[DFT-r2SCAN] ErNiB4 (100) surface (space group No. 55), terminated by B over B, ErNiB, B, B, ErNiB, B, B, B and B: WF = 4.45 eV
[DFT-r2SCAN] MgRuO4 (space group P2/c), (001) surface, ending in half a plane of O over half a plane of O, O, MgRu, O, O, O and O: WF = 6.07 eV
[DFT-r2SCAN] Mn5Ga2B2 (space group Cmce), (100) surface, ending in Ga over 2 Mn: WF = 4.58 eV
[DFT-r2SCAN] NiGe2 (100) surface (space group No. 64), terminated by half a layer of Ge over Ni: WF = 4.73 eV
[DFT-r2SCAN] MgCu2-type SrAl2 (111) surface (space group No. 227), terminated by Sr over 3 Al: WF = 1.78 eV
[DFT-r2SCAN] TiW7 (211) surface (space group No. 229), terminated by TiW3 over 4 W: WF = 4.09 eV
[DFT-r2SCAN] Mn3Co4Si (001) surface (space group No. 139), terminated by 2 Mn over 2 Co: WF = 3.71 eV
[DFT-r2SCAN] Bi2Nb3S6 (0001) surface (space group No. 193), terminated by 3 S over 3 Nb: WF = 6.05 eV
[DFT-r2SCAN] Heusler ScAg2In (100) surface, terminated by ScIn over 2 Ag: WF = 3.82 eV
[r2SCAN+rVV10] Bi8Te3 (01-12) surface (space group No. 166), terminated by Bi over Te and Bi: WF = 4.18 eV
[DFT-r2SCAN] tetragonal Nb4N3 (100) surface, terminated by Nb4N3 over Nb4N3: WF = 3.10 eV
[DFT-r2SCAN] ErMn4Al8 (110) surface (space group No. 139), terminated by 2 Mn over 2 Al: WF = 4.31 eV